Formula, Symmetry, Case, Method, Mean electron effective mass [electron masses]
2H-WSe2, -, -, LDA, 0.44
AlGa5As6, Cm, "biaxial ε∥ = -0.75%, (001) plane", PBE, 0.03